DFT results

1. 4H-SiC (space group No. 186), Ti_i, chemical potentials referenced to the elemental phases: HSE06 (remark: a lower state may be missing; a hybrid suits this metal reservoir poorly; not checked against measurements) defect formation energy at the valence band maximum (q = 0) 7.10 eV
2. Al7BN8 (space group No. 8), Ru_B, ordered alloy, under the most favorable growth conditions for the defect, Δμ_Ru = 0 eV and Δμ_B = -1.72 eV relative to the elemental phases: r²SCAN with HSE06 band edges (remark: the host itself is unstable; the chemical potentials are unsure; not converged with the cell's size; not checked against measurements) defect formation energy at the valence band maximum (q = +2) -1.51 eV, defect formation energy at the valence band maximum (q = +1) -0.61 eV, defect formation energy at the valence band maximum (q = 0) 1.81 eV, defect formation energy at the valence band maximum (q = -1) 4.87 eV, defect formation energy at the valence band maximum (q = -2) 8.98 eV, defect formation energy at the valence band maximum (q = -3) 14.22 eV
3. ferroelectric orthorhombic ZrO2, La_Zr, best-case growth conditions for incorporation, μ_La = -8.05 eV and μ_Zr = -8.99 eV with the elemental standard states as zero: r²SCAN with HSE06 band edges (remark: not checked against measurements) defect formation energy at the valence band maximum (q = +1) 1.81 eV, defect formation energy at the valence band maximum (q = -1) 3.55 eV, energy of defect formation with the Fermi level at the gap centre 0.80 eV
4. sinoite (Si2ON2), P_i, chemical potentials referenced to the elemental phases: HSE06 (remark: a lower state may be missing; not checked against measurements) defect formation energy at the valence band maximum (q = -1) 8.42 eV, defect formation energy at the valence band maximum (q = -3) 19.44 eV
5. ZnInGaO4 (space group No. 160), Mg_i, under the most favourable growth conditions for the dopant, Δμ_Mg = -2.87 eV relative to the elemental phase: r²SCAN with HSE06 band edges + a hydrogenic model with r²SCAN's band mass (remark: a lower state may be missing; not checked against measurements) defect formation energy at the valence band maximum (q = +1) -0.21 eV, defect formation energy at the valence band maximum (q = 0) 2.79 eV
6. GaAl7N8 (space group No. 8), Zn_Ga, ordered alloy, under the most favorable growth conditions for the defect, Δμ_Zn = 0 eV and Δμ_Ga = -0.27 eV relative to the elemental phases: r²SCAN with HSE06 band edges + a polaron self-interaction correction (remark: not checked against measurements) defect formation energy at the valence band maximum (q = 0) 2.52 eV
7. zinc-blende GaAs (space group F-43m), S on As's site, in the growth that favours it most, with chemical potentials relative to the elements of -1.55 eV for S and -0.9 eV for As: r²SCAN with HSE06 band edges (remark: not checked against measurements) defect formation energy at the valence band maximum (q = +1) -0.17 eV, energy of defect formation with the Fermi level at the gap centre 0.51 eV
8. monoclinic Ga2O3, Ir_Ga, Wyckoff 4i, first shell of 6 O, mean neighbour distance 2.00 Å, at the chemical-potential limit most favourable to the defect (Ir: 0 eV, Ga: -3.08 eV, zero = pure element): r²SCAN with HSE06 band edges (remark: an unsure finite-size correction; not checked against measurements) defect formation energy at the valence band maximum (q = +4) -2.52 eV
9. bixbyite In2O3, Zn_i, under the most favourable growth conditions for the dopant, Δμ_Zn = -0.21 eV relative to the elemental phase: r²SCAN with HSE06 band edges (remark: a lower state may be missing; not checked against measurements) defect formation energy at the valence band maximum (q = +2) -3.13 eV, energy of defect formation with the Fermi level at the gap centre -0.53 eV
10. molybdenite (MoS2) (space group No. 194), Mo-site vanadium, best-case growth conditions for incorporation, μ_V = -3.09 eV and μ_Mo = -2.86 eV with the elemental standard states as zero: r²SCAN+rVV10 with HSE06 band edges + a hydrogenic model with r²SCAN's band mass (remark: not checked against measurements) defect formation energy at the valence band maximum (q = 0) 0.38 eV
11. HfZrO4 (space group No. 65), B_i, under the most favourable growth conditions for the dopant, Δμ_B = -0.18 eV relative to the elemental phase: r²SCAN with HSE06 band edges (remark: a lower state may be missing; an unsure finite-size correction; the host itself is unstable; the chemical potentials are unsure; not checked against measurements) defect formation energy at the valence band maximum (q = -5) 27.27 eV
12. hawleyite (CdS), As_i, under the most favourable growth conditions for the dopant, Δμ_As = 0 eV relative to the elemental phase: r²SCAN with HSE06 band edges (remark: a lower state may be missing; not checked against measurements) defect formation energy at the valence band maximum (q = +2) 0.75 eV, defect formation energy at the valence band maximum (q = +1) 1.51 eV, defect formation energy at the valence band maximum (q = 0) 3.00 eV, energy of defect formation with the Fermi level at the gap centre 2.57 eV
13. α-GeTe (space group No. 160), Hf_Ge, best-case growth conditions for incorporation, μ_Hf = -2.86 eV and μ_Ge = 0 eV with the elemental standard states as zero: r²SCAN+rVV10 with HSE06 band edges + a hydrogenic model with r²SCAN's band mass (remark: not checked against measurements) defect formation energy at the valence band maximum (q = +1) 1.86 eV, defect formation energy at the valence band maximum (q = 0) 2.58 eV
14. alpha-Al2O3 (space group No. 167), Si_O, best-case growth conditions for incorporation, μ_Si = 0 eV and μ_O = -5.51 eV with the elemental standard states as zero: r²SCAN with HSE06 band edges (remark: an unsure finite-size correction; not checked against measurements) defect formation energy at the valence band maximum (q = +5) -10.84 eV, defect formation energy at the valence band maximum (q = +4) -9.85 eV, defect formation energy at the valence band maximum (q = +3) -5.48 eV, energy of defect formation with the Fermi level at the gap centre 6.37 eV
15. MgZnO2 (space group No. 26), Sc_Mg, ordered alloy, under the most favorable growth conditions for the defect, Δμ_Sc = -4.73 eV and Δμ_Mg = -2.66 eV relative to the elemental phases: r²SCAN with HSE06 band edges + a hydrogenic model with r²SCAN's band mass (remark: the host itself is unstable; the chemical potentials are unsure; not checked against measurements) defect formation energy at the valence band maximum (q = 0) 1.14 eV
16. rhombohedral perovskite LaAlO3, Sn_Al, best-case growth conditions for incorporation, μ_Sn = 0 eV and μ_Al = -4.17 eV with the elemental standard states as zero: r²SCAN with HSE06 band edges + a hydrogenic model with r²SCAN's band mass (remark: not checked against measurements) defect formation energy at the valence band maximum (q = 0) 3.46 eV
17. cubic BN, W_B, best-case growth conditions for incorporation, μ_W = 0 eV and μ_B = -1.6 eV with the elemental standard states as zero: r²SCAN with HSE06 band edges (remark: not converged with the cell's size; not checked against measurements) defect formation energy at the valence band maximum (q = +1) 7.09 eV, defect formation energy at the valence band maximum (q = 0) 11.51 eV, defect formation energy at the valence band maximum (q = -1) 17.25 eV, energy of defect formation with the Fermi level at the gap centre 9.99 eV
18. tetragonal HfO2, W_i, under the most favourable growth conditions for the dopant, Δμ_W = 0 eV relative to the elemental phase: r²SCAN with HSE06 band edges (remark: a lower state may be missing; not checked against measurements) defect formation energy at the valence band maximum (q = +4) -8.20 eV, defect formation energy at the valence band maximum (q = +3) -4.99 eV, defect formation energy at the valence band maximum (q = +2) -1.86 eV
19. cubic Dy2O3, B_O, Δμ_B = 0 eV, Δμ_O = 0 eV, relative to the elemental phases: r²SCAN with HSE06 band edges (remark: the guest's 4f shell is frozen; not checked against measurements) defect formation energy at the valence band maximum (q = -3) 24.27 eV, energy of defect formation with the Fermi level at the gap centre 5.73 eV
20. ZnTe (space group F-43m), Re on Zn's site, in the growth that favours it most, with chemical potentials relative to the elements of 0 eV for Re and -0.82 eV for Zn: r²SCAN+rVV10 with HSE06 band edges (remark: the defect may not keep this charge in a larger cell; not checked against measurements) defect formation energy at the valence band maximum (q = +3) 2.79 eV
21. monoclinic As2Se3 (space group No. 14), N_i, under the most favourable growth conditions for the dopant, Δμ_N = -1.03 eV relative to the elemental phase: r²SCAN+rVV10 with HSE06 band edges (remark: a lower state may be missing; not checked against measurements) defect formation energy at the valence band maximum (q = -1) 3.87 eV, defect formation energy at the valence band maximum (q = -2) 6.55 eV, defect formation energy at the valence band maximum (q = -3) 8.02 eV, energy of defect formation with the Fermi level at the gap centre 2.87 eV
22. alpha-AlF3 (space group R-3c), As on Al's site, in the growth that favours it most, with chemical potentials relative to the elements of 0 eV for As and -6.41 eV for Al: r²SCAN with HSE06 band edges (remark: not checked against measurements) defect formation energy at the valence band maximum (q = +1) -1.56 eV, defect formation energy at the valence band maximum (q = 0) 2.01 eV, defect formation energy at the valence band maximum (q = -1) 10.77 eV, energy of defect formation with the Fermi level at the gap centre 2.01 eV
23. ZnO, C_i, under the most favourable growth conditions for the dopant, Δμ_C = 0 eV relative to the elemental phase: r²SCAN with HSE06 band edges (remark: a lower state may be missing; not checked against measurements) defect formation energy at the valence band maximum (q = +2) 0.86 eV, defect formation energy at the valence band maximum (q = +1) 2.33 eV, energy of defect formation with the Fermi level at the gap centre 3.40 eV
24. tetragonal BaTiO3, K_Ba, best-case growth conditions for incorporation, μ_K = -2.27 eV and μ_Ba = -5.61 eV with the elemental standard states as zero: r²SCAN with HSE06 band edges (remark: the perfect host is probably unstable at 0 K; not checked against measurements) defect formation energy at the valence band maximum (q = -1) 1.85 eV, energy of defect formation with the Fermi level at the gap centre 0.20 eV